When a neutral Mo vacancy (VMo) (next to 3 S and 3 Se) in Mo3ReS4Se4 (#44) (24-atom supercell, elemental reference states) is calculated with r2SCAN+rVV10, the formation energy is 5.55 eV.

When the (010) surface of GaAlN2 (Cm) (7.9 Å film) is calculated with PBEsol, the calculated band gap is 2.22 eV.

We ran HSE06 on a (110)-oriented surface of MgScAu2 (#225) (9.3 Å slab) (remark: doubtful: it includes the strain energy of another functional's geometry) and found that its surface energy is 1.12 J/m2.

We ran HSEsol on the (0001) surface of Co4Ni3 (P63/m) (9.9 Å film) and found that its calculated band gap is 0.00 eV.

When a (100)-oriented surface of EuFCl (#129) (8.0 Å slab) is calculated with r²SCAN, the surface energy is 0.56 J/m2.

When Sr3SSe2 (#164) is calculated with PET-OMat-S+D3(BJ) (machine-learned potential), the lowest optical phonon at the zone centre (negative if imaginary) is 80.54 cm⁻¹.

When ordered Na2Cd0.5Hg0.5SnSe4 (#111) is calculated with PET-OMAD-S (machine-learned potential), the volume is 24.5 Å³/atom.

When Ca3Mg8La (R3m) is calculated with r²SCAN, the lattice constant a is 6.219 Å and the lattice constant c is 30.45 Å.

We ran rVV10 on a nanosheet of PdSe6I2 (#2) (3L) and found that its electron affinity is 4.93 eV.

When a neutral Cu antisite on the Hf site (CuHf) in InCuHfSe3 (#63) (36-atom supercell, elemental reference states) is calculated with vdW-DF2 (remark: doubtful: it includes the strain energy of another functional's geometry), the formation energy is 4.30 eV.

We ran PBEsol on a (10-10)-oriented surface of Sc3Pt3CuGe2 (#189) (17.0 Å slab) and found that its work function is 3.94 eV.

We ran PBEsol on S on the I site (SI) (site 2 of 2) in InSnI3 (#63) (1 in every 18 substituted) and found that its net spin moment of the cell is 1 μB and its largest spin moment on one atom is 0.220 μB.

We ran PBEsol on a (110)-cut slab of Sr2Au2Bi (thickness ≈ 14 Å, indices referred to the ordered cell) and found that its lattice constant a is 3.782 Å, its lattice constant b is 8.020 Å, its mean distance to the nearest neighbour is 2.965 Å and its height between the outermost atoms is 11.76 Å.

When a (11-20)-oriented surface of ordered Cs0.5Rb0.5LaO2 (#187) (3.7 Å slab) is calculated with HSE06, the calculated smallest direct gap is 2.957 eV.

When Hf on the Ta site (HfTa) in 2H-tantalum disulfide (1 in every 8 substituted) is calculated with LDA (remark: doubtful: the cells may differ in a second way, such as a distortion that only some of them made, so their differences needn't come from the stated change), the density of states within about 0.4 eV of the Fermi level is 0.600 states/eV per atom.

When S on the N site (SN) in Hf2CN (#141) (1 in every 8 substituted) is calculated with PBEsol, the density of states within about 0.4 eV of the Fermi level is 0.228 states/eV per atom.

When Na on the Ga site (NaGa) in wurtzite gallium nitride (1 in every 18 substituted) is calculated with PBEsol+SOC, the net spin moment of the cell is 1.999 μB, the largest spin moment on one atom is 0.259 μB and the largest orbital moment on one atom, in size is 0.000 μB.

When a neutral Si vacancy (VSi) (6-fold site) in Sc3Si5 (#157) (simulation box of 24 atoms) is calculated with r²SCAN, the largest shift of a host atom is 0.228 Å.

We ran revM06 on CsMnO6At (#149) and found that its calculated gap between filled and empty levels is 4.064 eV and its largest spin moment on one atom is 3.088 μB.

We ran HSE06 on As on the Si site (AsSi) (11-fold site) in dinickel silicide (#189) (1 in every 9 substituted) (remark: doubtful: the cell isn't fully relaxed) and found that its substitution energy is 0.55 eV.

When Sn2Te3 (R-3m) is calculated with LDA, the volume is 30.3 Å³/atom.

In the lab, ZrO2 (phase not stated) shows an electron affinity of 2.5 eV. When a (010)-oriented surface of zirconia (#12) (16.3 Å slab) is calculated with r2SCAN+D3(BJ)-ATM, the electron affinity is 2.41 eV.

We ran vdW-DF-cx on Nb on the Ba site (NbBa) in cubic BaMoO3 (1 in every 8 substituted) (remark: doubtful: the cell's symmetry or starting geometry may have kept it from a lower structure) and found that its density of states within about 0.4 eV of the Fermi level is 0.489 states/eV per atom.

When the (010) surface of Y2BiSbO8 (Cmmm) (3.6 Å film) is calculated with r2SCAN+rVV10, the electron affinity is 5.17 eV.